Computed values

crystal  symmetry  system  method  remark  result
C  Fd3̄m, cubic  complex formed by a substitutional magnesium impurity and a substitutional oxygen impurity (Mg_C–O_C), charge state -2, Cs symmetry  PBEsol at r²SCAN's lattice  -  mean distance from O to 2 C neighbours (for the defect's O) 1.378 Å
In on Al's site near the interface of amorphous Al2O3 on amorphous InGaZnO4  -  0.2 Å into the amorphous InGaZnO4 from interface 1, at a site bonded to 5 O  HSE06  one site in one model; a metastable level; involves a charge at which the stack's own anions bond to each other; this method missed its lab check  transition level above valence band of amorphous InGaZnO4 (+2/+1) 1.70 eV; transition level below conduction band of amorphous InGaZnO4 (+2/+1) 0.92 eV; transition level above valence band of amorphous Al2O3 (+2/+1) 1.31 eV; transition level below conduction band of amorphous Al2O3 (+2/+1) 4.13 eV
AlCl₃* → AlCl₂* + Cl* on Al/Ni-terminated NiAl(110) with 3.0 EtCp/nm² preadsorbed  -  surface cell area 1.64 nm²  r²SCAN+rVV10//rev-vdW-DF2  the same calculation in rev-vdW-DF2 missed its lab check on clean surfaces' barriers; any barrier to entering the layer is left out  energy of the transition state relative to the gas-phase reactant -1.11 eV
wurtzite GaN  -  complex formed by substitutional phosphorus on the nitrogen site and beryllium in an interstitial position (P_N–Beᵢ), charge +2, Cs symmetry, local vibrational mode: the 2nd highest of 6  r²SCAN  may lie within the host's longitudinal optical band  harmonic wavenumber 785 cm-1
amorphous In-Ga mixed oxide with a molar In-to-Ga ratio of 2:1  -  Ga atom (neighbours O at 1.80, 1.86, 1.88 and 1.89 Å; nearest metal In at 2.98 Å; 2.52 Å from the defect) at an O vacancy (charge +2; the missing O was bonded to 3 Ga; nearest metals Ga at 2.2 Å, Ga at 2.5 Å, Ga at 2.6 Å, Ga at 2.8 Å and Ga at 3.1 Å)  LAK ΔSCF on r²SCAN geometries  not checked against measurements; a learned potential made the glass; the structure isn't a minimum in HSE06; without the cell's charged background, about 0.2 eV higher per unit of positive charge  core-level Ga 2p binding-energy shift (relative to its element's mean in the defect-free film) 0.51 eV
cyclo[C(CH₂CH₃)(SiI)CHCHCHCH]* → cyclo[C(CH₂CH₃)(Si)CHCHCHCH]* + I* on the Ni/Si-terminated NiSi(010) surface (axes b < a < c)  -  -  r²SCAN+rVV10//rev-vdW-DF2  the same calculation in rev-vdW-DF2 missed its lab check; the saddle has no imaginary mode on a rigid slab  activation barrier from the adsorbed reactant 0.00 eV
a-SiO₂ between two TiN(001) contacts (1.7 extra O/nm²)  -  O atom (bonded to 2 Si at 1.68 to 1.71 Å and 1 Ti at 2.54 Å; 2.3 Å from the defect's centre; 2.3 Å into the amorphous SiO2 from the electrode's outer plane) at an O vacancy (2.0 Å into the amorphous SiO2 from the electrode's outer plane) in a stack  r²SCAN ΔSCF  atoms' shifts narrowly missed their lab check; one small model of the interface; the oxide's binding energies are probably too high  core-level O 1s binding energy (from the Fermi level, calibrated to one measured line) 532.53 eV
the gas-phase ligand exchange Pt(CH3)2(cod) + BCl3 → Pt(CH3)(cod)Cl + BCl2CH3  -  cod: 1,5-cyclooctadiene  r²SCAN-D4//ωB97X-D3(BJ)  not checked against measurements  reaction enthalpy at 298 K -62.1 kJ/mol
tungsten carbide (W₂C)  P3̄1m, trigonal  vacancy-assisted indium migration, substitutional on the W site, paired with a W vacancy, chemical potentials limited by the elemental phases or spontaneous vacancy formation, competing compounds neglected  PBEsol on r²SCAN geometries  the same calculation in r2SCAN missed its lab check; diffusion in real samples may be far faster  activation energy of diffusion with equilibrium vacancies (W-rich) 4.75 eV; activation energy of diffusion with equilibrium vacancies (C-rich) 4.64 eV
wurtzite AlN  P63mc  C on N's site next to Hf on Al's site, charge +1, spin 1/2, about C3v symmetry, nucleus: Hf with 3 N at 2.02 to 2.03 Å and 1 C at 2.09 Å, part of the defect, 2.09 Å from the atom with the most spin  HSE06  the isotropic part lacks core polarization  principal ¹⁷⁷Hf hyperfine value (smallest in size) 344 MHz; principal ¹⁷⁷Hf hyperfine value (middle in size) 344 MHz; principal ¹⁷⁷Hf hyperfine value (largest in size) 413 MHz
organosilicate glass (SiCOH) with 25% of its bridges as Si-CH₂-Si (Si₃₂C₁₆O₄₈H₃₂ model)  -  reaction Si-O + CH3OH → Si-OCH3 + H-O of one molecule with one Si-O bond, for a single site chosen for its low-energy product, bond length 1.64 Å, the Si under attack bound to 3 O and 1 C and the departing O to 2 Si at 135° to that bond  transition-state theory on r²SCAN+rVV10  not checked against measurements; the glass is a bond-switching model; no tunnelling or back reaction  log10 of the prefactor in s⁻¹ (including the zero-point term, 900 °C) 12.7
NbAl3  I4/mmm  Fe on Al's site, the lowest of the inequivalent sites  r²SCAN  -  Bader charge of Fe -0.27 e; magnetic moment of Fe 3.09 μB; relaxation volume -0.4 Å³; shortest Fe-Nb distance 2.74 Å; shortest Fe-Al distance 2.84 Å
adsorbate-free (111) surface of CoSi₂ with Si/Co/Si as its top three atomic layers  -  Ga atom (in a molecule with no bond to the surface; bonded to 3 C) of intact adsorbed GaEt3, adsorbed at a surface density of 0.91 × 10¹⁴ per cm²  r²SCAN ΔSCF on r²SCAN+rVV10 geometries  not checked against measurements; at best metastable, as a reacted form is lower; a charge-transfer final state, so the main line may lie higher  core-level Ga 2p3/2 binding-energy shift (relative to Ga bonded to 3 C in gaseous GaEt3, after adding the adsorbate-free surface's work function) -2.43 eV; final-state (screening) part of the Ga 2p3/2 shift (relative to Ga bonded to 3 C in gaseous GaEt3, after adding the adsorbate-free surface's work function) -2.53 eV
Ti–O bond cleavage in Ti(OH)F₂-OTi(OH)₃ (a cluster model of TiO₂) by H₂O₂ in aqueous solution with the reagent's O–O bond left intact  -  3 added explicit waters, c(etchant) = 1 mol/L, via initial addition of the new group to the metal  ωB97M-V/C-PCM//B3LYP-D4  this method missed its lab check; includes the metal's uptake of water; the metal may hold too few waters; forms with a further bridge, which can be much lower, were left out  Gibbs energy of the reactant complex relative to the separated reactants (25 °C) -37.9 kJ/mol; Gibbs energy of the first transition state relative to the separated reactants (Ti-O forms, 25 °C) -13.7 kJ/mol; Gibbs energy of the first intermediate relative to the separated reactants (with the bond whole and a new group other than water on the metal, 25 °C) -35.6 kJ/mol; Gibbs energy of the second transition state relative to the separated reactants (H transfer, 25 °C) -30.2 kJ/mol; Gibbs energy of the second intermediate relative to the separated reactants (with the bond whole and a new group other than water on the metal, 25 °C) -52.8 kJ/mol; Gibbs energy of the third transition state relative to the separated reactants (2 H transfers, 25 °C) -41.0 kJ/mol
N3≡Ga• dangling bond near the SiO₂/Al₀.₂₅Ga₀.₇₅N polar-face interfaces  -  0.6 Å into the Al0.25Ga0.75N from interface 1, the metal face, (0001), of Al0.25Ga0.75N against SiO2, total charge 0, reaction: Ga-H + H′2 → Ga-H′ + HH′  r²SCAN + transition-state theory with a kT/h prefactor  one path at one site in one model; more than one step, with one saddle converged; not checked against measurements  log10 of the zero-point-corrected forward rate per second (at 125 °C) 6.5; log10 of the zero-point-corrected forward rate per second (at 400 °C) 9.4; log10 of the zero-point-corrected reverse rate per second (at 125 °C) 6.5; log10 of the zero-point-corrected reverse rate per second (at 400 °C) 9.4
amorphous Ga-Zn mixed oxide with a molar Ga-to-Zn ratio of 1:5  -  Ga atom (neighbours O at 1.86, 1.92 and 2.05 Å; H at 1.71 Å; nearest metal Ga at 2.58 Å; 1.43 Å from the defect) at an O vacancy holding one H (charge -1; as H on metal; the missing O was bonded to 2 Ga and 1 Zn; nearest metals Ga at 1.4 Å, Ga at 1.6 Å, Zn at 1.7 Å, Zn at 3.2 Å and Zn at 3.3 Å)  HSE06 ΔSCF on r²SCAN geometries  not checked against measurements; a learned potential made the glass; it may ionize in a larger cell; metals trap two of the electrons, and in HSE06 such forms are almost never as stable as charge +1; without the cell's charged background, about 0.2 eV higher per unit of positive charge  core-level Ga 2p binding-energy shift (relative to its element's mean in the defect-free film) -0.37 eV
an O vacancy near the interface of Al2O3 on As-terminated GaAs(001)  -  2.5 Å into the amorphous Al2O3 from interface 1, the upper As-terminated (001) face of GaAs against Al2O3, at a site bonded to 3 Al, Fermi level at the VBM of GaAs, against O2 molecules  r²SCAN  one site in one model; a lower structure may be missing; not checked against measurements  formation energy (charge +2) 8.09 eV
amorphous Ga-Zn mixed oxide with a molar Ga-to-Zn ratio of 5:1  -  O atom (bonded to 3 Ga; 2.38 Å from the defect) at interstitial H (charge -1; as H on metal; nearest metals Ga at 1.6 Å, Ga at 1.7 Å, Ga at 2.8 Å, Ga at 3.0 Å and Ga at 3.1 Å)  LAK on r²SCAN geometries  such values missed their lab check; a learned potential made the glass; usually not the lowest form at this charge  quadrupole coupling C_Q of ¹⁷O 4.73 MHz
aqueous-phase hydrolysis of the Si-O linkage by water in the Si(OH)₂F-OSiH₃ cluster representing SiO₂  -  no additional explicit waters, 1 M etchant, associative pathway  LC-ωPBE-D3(BJ)/SMD//B3LYP-D4  this method missed its lab check  Gibbs energy barrier at 25 °C (largest rise from the reactants or any minimum reached first) 124.3 kJ/mol; log10 of the Eyring rate per bond in s⁻¹ (25 °C, in pure water) -9.0
reaction AlH2(hfac)* → AlH(hfac)* + H* on Cu(111)  -  hfac: hexafluoroacetylacetonate  RPBE//rev-vdW-DF2  this method puts whole depositions too far uphill; a bond is so stretched that an adsorbate may be little more than its pieces  reaction energy (each species adsorbed separately) -0.31 eV
alpha-SnO  P4/nmm  interstitial C  HSE06 + a hydrogenic model with r²SCAN's band mass  an unsure finite-size correction; a lower state may be missing; this method missed its lab check  transition level above valence band (+2/+1) 0.29 eV; transition level below conduction band (+2/+1) 0.04 eV; transition level above valence band (+1/0) 0.32 eV; transition level below conduction band (+1/0) 0.01 eV
hydroxyl-covered β-Ga₂O₃(010) slab with 5.8 terminal and 5.8 bridging OH per nm² of surface  -  N atom (in C8H26HfN4; bonded to 2 C and Hf; one of 2 alike) of reacted Hf(NMe2)4 (turned into C8H26HfN4 (with H2 from the slab, on O)), adsorbed at a surface density of 0.73 × 10¹⁴ per cm²  r²SCAN+rVV10  other products may be lower  bond length N-C 1.45 Å; bond length N-Hf 2.09 Å; height above the adsorbate-free surface's top heavy atom 2.6 Å
amorphous InGaZnO4 (cooled at 3 K/ps)  -  O atom (bonded to 3 In and 1 Zn; 3.22 Å from the defect) at an O vacancy holding one H (charge +1; as H on metal; the missing O was bonded to 1 In, 1 Ga and 1 Zn; nearest metals Ga at 1.9 Å, Zn at 1.9 Å, In at 2.2 Å, Ga at 3.5 Å and Ga at 3.5 Å)  LAK on r²SCAN geometries  such values missed their lab check; a learned potential made the glass  quadrupole coupling C_Q of ¹⁷O 2.66 MHz
a-In–Ga–Zn–O with cation ratio In:Ga:Zn = 3:2:1  -  In atom (bonded to 5 O at 2.06 to 2.46 Å), pristine, quenched model 8  r²SCAN with semicore states  such values missed their lab check, which had only other elements; a learned potential made the glass  quadrupole coupling C_Q of ¹¹⁵In -324 MHz